Simulation summary

* K3AuH2 in No. 11: r²SCAN+SOC spin splitting ΔE_VB 0.00 meV, valence-band linear Rashba/Dresselhaus spin-splitting coefficient 0.00 eV Å, spin-splitting energy ΔE (CB) 0.00 meV, conduction-band spin-splitting coefficient α 0.00 eV Å